[r²SCAN] Ta4WSe10, Bi substituting for Ta (site 4 of 4) in a sheet, 1 in 8: density of states within about 0.4 eV of the Fermi level = 0.398 states/eV per atom
[r²SCAN] tetragonal Cd2SPo (I-42d), bismuth incorporated on the polonium sublattice, site fraction 1/8: lattice constant a = 6.386 Å, lattice constant c = 12.25 Å, mean distance from the doped site to its 4 nearest neighbours = 2.867 Å, change in volume per atom = -0.151 %